DFT results

MoF6* → MoF5* + F* on Mo(321) already carrying 5.4 × 10¹⁴ Al adatoms/cm², periodic surface cell of 1.11 square nanometres
functional: harmonic transition-state theory on RPBE//rev-vdW-DF2
remark: may be too fast, as any rise to the separated fragments isn't counted
log10 of the forward rate coefficient in s⁻¹ at 200 °C: 13.0
log10 of the forward rate coefficient in s⁻¹ at 300 °C: 13.0
log10 of the forward rate coefficient in s⁻¹ at 400 °C: 13.0
log10 of the fraction of gas-phase collisions with the surface that lead to reaction at 300 °C: 0.0

Ir(acac)3(ad) → Ir(acac)2(ad) + acac(ad) at the iridium (100) surface, acac: acetylacetonate
functional: harmonic transition-state theory on rev-vdW-DF2
remark: this method missed its lab check on barriers; DFT didn't follow the whole path
log10 of the forward rate coefficient in s⁻¹ at 200 °C: -4.4
log10 of the forward rate coefficient in s⁻¹ at 300 °C: -1.4
log10 of the forward rate coefficient in s⁻¹ at 400 °C: 0.7
log10(k_rev/s⁻¹) at 300 °C, per site at unit coverages: -22.5
log10 of the fraction of gas-phase collisions with the surface that lead to reaction at 300 °C: 0.0